Computed values

Q: What does GGA-PBEsol give for the (110) surface of Au in Fm-3m (7.2 Å film)?
A: The surface energy is 1.25 J/m².
Experiment gives Au (Fm-3m) a mean surface energy of 1.4 J/m² (solid-vapor).

Q: What does optB88-vdW give for neutral interstitial sulfur in O3-potassium chromium disulfide (28 atoms per supercell)?
A: The net spin moment of the cell is 21 μB and the largest spin moment on one atom is 2.942 μB.

Q: What does GGA-PBE give for alpha-Ta5Si3 in I4/mcm?
A: The density of states within about 0.4 eV of the Fermi level is 0.358 states/eV per atom.

Q: What does GGA-PBEsol give for Cl substituting for F in CaF2 in Fm-3m (1 in 32)?
A: The calculated widest gap near the Fermi level is 6.380 eV and the calculated gap between filled and empty levels is 6.380 eV.
Measurements on undoped CaF2 (fluorite, Fm-3m) find a band gap of 12.0 eV.

Task: estimate the SevenNet-0 (machine-learned potential) result for Sc$_5$AlN$_6$(100) in C2/m, No. 12 (thickness t = 9.4 Å).
Answer: surface energy 2.19 J/m²

Q: What does r2SCAN+rVV10 give for a gallium dopant on a germanium site (site 2 of 2) in PtPdGeSi in Pm, No. 6 (doped with 25% gallium)?
A: The density of states within about 0.4 eV of the Fermi level is 0.241 states/eV per atom.

Q: What does GGA-PBE give for the (001) face of YP (yttrium monophosphide) in Fm$\bar{3}$m, No. 225 (thickness t = 16.8 Å)?
A: The work function is 4.13 eV.

Q: What does rev-vdW-DF2 give for ordered Mo$_{0.5}$W$_{0.5}$O$_2$Cl$_2$ in Pm, No. 6?
A: The energy of mixing from WO2Cl2 and MoO2Cl2 in the Pmc21 structure is 2.392 meV/atom.

Q: What does GGA-PBE give for Zn3SSe2 in P63mc?
A: The calculated widest gap near the Fermi level is 1.291 eV and the calculated gap between filled and empty levels is 1.291 eV.

Task: estimate the r²SCAN result for the (001) surface of MnNi2Ge2 in Cmcm (14.4 Å film) (remark: doubtful).
Answer: work function 4.73 eV

Task: estimate the PET-MAD-S 1.6 (machine-learned potential) result for ordered Ge$_{0.5}$Si$_{0.5}$O$_2$ in P2$_1$, No. 4.
Answer: volume 14.5 Å³ per atom

Q: What does r²SCAN give for the (100) face of ZnSnN$_2$ (zinc tin nitride) in Pca2$_1$, No. 29 (thickness t = 11.8 Å) (remark: doubtful: it includes the strain energy of another functional's geometry)?
A: The surface energy is 1.33 J/m².

Q: What does GGA-PBEsol give for a neutral Ge vacancy (site 1 of 5) in Ge7C in C2/m (32-atom cell, C-rich)?
A: The formation energy is 1.98 eV.

Task: estimate the PET-OMat-S (machine-learned potential) result for a neutral tantalum-on-niobium antisite in TaNbO$_5$ in Pmc2$_1$, No. 26 (28-atom supercell, elemental reference states).
Answer: formation energy -1.02 eV

Q: What does PBE+D3(BJ) give for an atomically thin sheet of In$_3$Se$_2$S in Cm, No. 8 (2L)?
A: The ionization potential is 5.75 eV.

Task: estimate the GFN1-xTB (tight binding) result for Al$_6$AsP$_5$ in Cm, No. 8.
Answer: volume 21.4 Å³ per atom